DFT results

GeS4Si in I-4, No. 82 by r2SCAN meta-GGA -> G 19 GPa, Young's modulus 46 GPa
B2La3N3Ni2 in I4/mmm, No. 139 by r2SCAN meta-GGA -> G 72 GPa, Young's modulus 187 GPa
Fe9O10 in P-1 by r2SCAN+U -> G 59 GPa, Young's modulus 157 GPa
Ru4Si3Zn in P4/mmm, No. 123 by r2SCAN meta-GGA -> G 121 GPa, Young's modulus 314 GPa
YAl2Si2 in P-3m1 by r2SCAN meta-GGA -> G 46 GPa, Young's modulus 117 GPa
O2Sc2Sn in I4/mmm, No. 139 by r2SCAN meta-GGA -> G 31.8 GPa, Young's modulus 84 GPa
NiAs-type ScTe in P63/mmc by DFT (PBEsol) -> G 37.6 GPa, Young's modulus 96 GPa
tribarium silicate in I4/mcm, No. 140 by r2SCAN meta-GGA -> G 40 GPa, Young's modulus 103 GPa
Au5Ba in P6/mmm, No. 191 by r2SCAN meta-GGA -> G 18 GPa, Young's modulus 52 GPa
PdTe5 in P2/m by r2SCAN meta-GGA -> G 18 GPa, Young's modulus 47 GPa
Al2SnO5 in Cmcm by r2SCAN meta-GGA -> G 86 GPa, Young's modulus 223 GPa
CoMnO12V4 in C2, No. 5 by r2SCAN+U -> G 30 GPa, Young's modulus 78 GPa
WTc2Si in Fm-3m by r2SCAN meta-GGA -> G 124 GPa, Young's modulus 329 GPa
Bi2N2Th3 in I4/mmm, No. 139 by r2SCAN meta-GGA -> G 18 GPa, Young's modulus 51 GPa
GeNiZr2 in P21/m, No. 11 by r2SCAN meta-GGA -> G 66 GPa, Young's modulus 171 GPa
Li2Mg3Si2 in R-3m, No. 166 by r2SCAN meta-GGA -> G 38 GPa, Young's modulus 91 GPa
Cl6Cs2Si in Fm-3m, No. 225 by r2SCAN+rVV10 -> G 8 GPa, Young's modulus 21 GPa
CuLi3O12V4 in C2, No. 5 by r2SCAN meta-GGA -> G 17 GPa, Young's modulus 39 GPa
hexagonal delafossite copper scandium oxide by r2SCAN meta-GGA -> G 49 GPa, Young's modulus 133 GPa
β-O4TeV by r2SCAN meta-GGA -> G 30 GPa, Young's modulus 71 GPa
WC-type ZrSe in P-6m2 by r2SCAN+rVV10 -> G 80 GPa, Young's modulus 199 GPa
CuSn2Y in P4/nmm, No. 129 by r2SCAN meta-GGA -> G 38 GPa, Young's modulus 96 GPa
Ca2Sb in I4/mmm, No. 139 by r2SCAN+rVV10 -> G 30.3 GPa, Young's modulus 72 GPa
Sc5Te4 in I4/m, No. 87, without spin polarization by r2SCAN meta-GGA -> G 19.9 GPa, Young's modulus 52.3 GPa